Calculated properties

Formula  Symmetry  Case  Functional  Isotropic HFCC for ¹³C [MHz]  Dipolar part of the ¹³C hyperfine interaction, (A∥ − A_iso)/2 [MHz]  Local spin population from Voronoi analysis [electrons]
3C-SiC  F-43m, No. 216  vacancy–Al complex (V_C–Al_Si), 3C polytype, charge 0, spin 1/2, about Cs symmetry, nucleus: C with 4 Si at 1.88 to 1.90 Å, 1.9 Å from the atom with the most spin  DD-PBE0 on HSE06 geometries  14.2  2.17  0.022